Calculated properties

crystal & space group & case & method & result \\
\hline
ordered GeS0.5Te0.5 & Cm & - & LAK & electron band mass 0.12 m_e \\
CoCu intermetallic & P4/mmm & (1,1) superlattice & DFT-PBE & direction-averaged resistivity scaling figure of merit (ρ0λ) 7.325 10⁻¹⁶ Ω m²; ρλ perpendicular to the c-axis 6.981 10⁻¹⁶ Ω m²; out-of-plane (c-axis) ρλ product 8.128 10⁻¹⁶ Ω m² \\
hexagonal Co3N & - & - & MACE-MPA-0 (machine-learned potential) & volume 9.4 Å³/atom \\
zirconium titanium palladium silicide (ZrTi2PdSi4) & Pm & - & DFT-PBEsol & enthalpy of formation -0.68 eV/atom \\